Calculated properties

Task: estimate the HISS result for LaPt4Pd (F-43m).
Answer: D(E) averaged from about 0.2 eV below to about 0.2 eV above E_F 0.371 states/eV per atom

Q: What does PBEsol give for TiAl3-type Pd3In (under an applied pressure of 7.5 GPa)?
A: The lowest optical phonon frequency at Γ (imaginary shown as negative) is 152.4 cm^-1.